When a Se vacancy with added O near the interface of amorphous HfO2 on monolayer WSe2 (1.6 Å into the monolayer WSe2 from interface 1) is calculated with HSE06+D3(BJ) (remark: one site in one model; shallow levels aren't counted), the charge state stable throughout the bandgap of single-layer WSe₂ is 0.00 e.